Computed values

P-substituted SiGe (F-43m, 1.56% P occupancy on the Ge site, 3.7×10²⁰ cm⁻³), ordered alloy, periodic array of neutral dopants, at the undoped r2SCAN lattice, no spin-orbit coupling; HSE06 on r²SCAN geometries (remark: not checked against measurements); electron Fermi energy (E$_{F}$ − E$_{c}$) with the donors replaced by host atoms and their electrons compensated by jellium: 0.156 eV
amorphous WO$_{3}$ with 4.1 OH/nm² (model of the native oxide on W), reaction MoO2Cl2 → MoO2Cl* + Cl*, 1.46 nm² cell; r²SCAN+rVV10 (remark: one patch of a glass that a learned potential made; the saddle may be that of another motion); net Bader charge of the reacting W atom at the TS: 3.02 e; net Bader charge of the reacting O atom at the TS: -1.10 e; net Bader charge of the reacting Mo atom at the TS: 2.59 e; net Bader charge of the reacting Cl atom at the TS: -0.56 e
monoclinic HfO$_{2}$ [P2$_{1}$/c], F–N complex (F$_{\mathrm{O}}$–N$_{\mathrm{O}}$), charge +1, spin 1/2, on the O site with 3 Hf at a mean 2.08 Å and the O site with 3 Hf at a mean 2.08 Å, about C1 symmetry, nucleus: Hf with 5 O at 2.06 to 2.19 Å, 1 N at 2.10 Å and 1 F at 2.17 Å, 2.1 Å from the atom with the most spin; r²SCAN on HSE06 geometries (remark: this charge is never the stable one; the isotropic part lacks core polarization); isotropic hyperfine coupling constant of ¹⁷⁷Hf: -26.5 MHz; ¹⁷⁷Hf anisotropic hyperfine parameter b (A∥ = a + 2b): 2.60 MHz
amorphous indium gallium zinc oxide with an atomic ratio of In:Ga:Zn = 2:1:3, In atom (with a share of the trapped electrons; neighbours O at 2.13, 2.14 and 2.25 Å; nearest metal In at 2.82 Å; 4.56 Å from the defect) at interstitial H (charge -1; as a hydroxyl; nearest metals Zn at 2.4 Å, Ga at 2.5 Å, In at 2.7 Å, In at 2.7 Å and In at 2.7 Å); LAK ΔSCF on r²SCAN geometries (remark: not checked against measurements; a learned potential made the glass; metals trap two of the electrons, and in HSE06 such forms are almost never as stable as charge +1; includes a lasting rearrangement of the glass; without the cell's charged background, about 0.2 eV higher per unit of positive charge); In 3d core-level binding energy shift relative to the In average in the defect-free film: 0.16 eV
InP (F-43m) with a substitutional silicon concentration of 1.2×10²¹ cm⁻³ (6.25% of the indium sublattice), periodic array of neutral dopants, at the undoped r2SCAN+rVV10 lattice, no spin-orbit coupling; LAK on r²SCAN geometries (remark: not checked against measurements; the sampled k-points may miss some valleys); Fermi level position with respect to the conduction band edge (E$_{F}$ − E$_{c}$): 0.810 eV
wurtzite GaN, Fe–H complex (Fe$_{\mathrm{Ga}}$–H$_{\mathrm{i}}$), charge 0, Cs symmetry, local vibrational mode: the 4th highest of 4, mostly of atoms other than the defect's H, in a phonon gap; r2SCAN; fraction of the mode's kinetic energy on one N atom 1.03 Å from the defect H atom: 0.74; fraction of the mode's kinetic energy localized on the defect's H atom: 0.04; fraction of the mode's kinetic energy on a Fe atom 1.85 Å from the defect's H atom: 0.03
organosilicate glass (SiCOH) with two methyl groups to three Si (modelled as Si27C18O45H54), one CO molecule, at one cell's lowest site, centred 3.08 Å from the nearest atom of the undisturbed glass, closest contact O to H 2.95 Å; rev-vdW-DF2 on r²SCAN+rVV10 geometries (remark: not checked against measurements; the glass is a bond-switching model); E(host + dissolved gas) − E(host) − E(free gas): -0.22 eV
amorphous InGaZnO$_{4}$, Ga atom (neighbours O at 1.86, 1.89, 1.94, 2.07 and 2.08 Å; nearest metal Ga at 3.05 Å; 2.65 Å from the defect) at interstitial H (charge +1; as a hydroxyl; nearest metals Ga at 2.4 Å, Ga at 2.7 Å, Zn at 2.7 Å, Ga at 2.8 Å and Ga at 3.2 Å); HSE06 on r²SCAN geometries (remark: such values missed their lab check; a learned potential made the glass; includes a lasting rearrangement of the glass; the sign means little, as η is near 1); nuclear quadrupole coupling constant C_Q of ⁷¹Ga: 31.1 MHz; quadrupolar asymmetry: 0.94
clean Cu(111) surface, tetrakis(dimethylamido)hafnium adsorbed on a full inhibitor layer of benzotriazole (bound by benzotriazole → C6H4N3* + ½ H2; 4.7 per nm²), 1.48 nm² cell; r²SCAN+rVV10 (remark: not checked against measurements); adsorption energy for molecular (undissociated) adsorption, negative if favourable: -0.70 eV
YBr$_{2}$⁺ + Br + 2e⁻ channel in electron ionization of gaseous YBr$_{3}$; ωB97M-V//ωB97X-D3(BJ) (remark: not checked against measurements); 0 K thermochemical threshold energy: 11.15 eV
TiN(111), with a full layer of O in the places of the next N, and H on one O in three, Al atom (bonded to 3 C, and to O of the surface) of intact adsorbed AlMe3, coverage 1.08 per nm²; RPBE ΔSCF on r²SCAN+rVV10 geometries (remark: its lab check passed, but had no case like this; an idealized termination; its calibration, in a metal, may not carry over); Al 2p3/2 XPS peak position on a Fermi-referenced binding-energy scale calibrated with one measured line: 72.69 eV
the gas-phase dissociative ionization e⁻ + W(CO)3 → W(CO)2 + CO⁺ + 2 e⁻; B2GP-PLYP-D3(BJ)//ωB97X-D3(BJ) (remark: not checked against measurements); 0 K thermochemical threshold energy: 17.05 eV